formula  space group  theory  arithmetic mean of the Voigt and Reuss shear moduli [GPa]  Young's modulus E in the Hill approximation [GPa]  C11 [GPa]  C12 [GPa]  C44 [GPa]  ν_VRH
Fe₅Pt₃  Im-3m  EAM (force field)  87.66  236.3  329.0  222.9  122.8  0.347